First-principles data

Formula & Space group & Case & measured & Method & Remark & Result \\
\hline
tetragonal SrCaF$_4$ & P4/mmm & biaxial ε$_∥$ = -3%, (001) plane & - & r2SCAN meta-GGA & - & CBM effective mass 0.63 m₀ \\
antiperovskite Y$_3$SnC & - & - & - & rSCAN & - & computed VBM–CBM gap 0.00 eV \\
tetragonal Pt$_3$AgIn$_2$ & P4/mmm & - & - & PET-MAD-S 1.6 (machine-learned potential) & - & isotropic shear modulus μ (Hill approximation) 41.03 GPa; E$_{VRH}$ 112.2 GPa; elastic constant C$_{11}$ 180.6 GPa; elastic constant C$_{12}$ 122.0 GPa; elastic constant C$_{13}$ 119.4 GPa; elastic constant C$_{33}$ 183.1 GPa \\
wurtzite GaP & P63mc & +1.12% shear strain between [1-100] and [11-20] & unstrained GaP (zincblende, F-43m): electron mass 0.35 m_e (X minimum) & LMBJ & doubtful & CBM effective mass 0.23 m₀ \\
tetragonal HgPbSe$_2$ & P$\bar{4}$m2 & - & - & DFT (PBEsol) & - & E$_{form}$ -0.20 eV per atom \\
tetragonal Hf$_5$Te$_4$ & I4/m & - & - & DFT-LDA & - & near-Fermi-level density of states (DOS, window half-width ≈ 0.2 eV) 0.559 states/eV per atom \\
hexagonal Ti$_4$C$_2$AsSe & P$\bar{6}$m2 & - & - & r²SCAN+rVV10 & - & V/N 13.2 Å³ per atom \\
rhombohedral RbAmO$_2$F$_2$ & R$\bar{3}$m & biaxial ε$_∥$ = +1.5%, (11$\bar{2}$0) plane & - & DFT (PBEsol) & - & largest local spin magnetic moment μ$_{spin}$ 3.402 Bohr magnetons; ΔE vs. the undeformed cell 1.692 meV/atom; mean in-plane stress σ$_∥$ (positive = tensile) 1.039 GPa \\